First-principles data

O at a vacancy of Au near Au on Al's site in AuAl (space group P21/m) (replacing one 2e Al atom whose nearest neighbor is Au at 2.61 Å, cell with β = 92°) was studied in DFT (PBEsol) (remark: not checked against measurements; may depend on the cell's size), where its formation energy relative to that of interstitial O next to a vacancy of Al, vacancy on the 2e Al site whose nearest neighbor is Au at 2.61 Å equals -1.43 eV.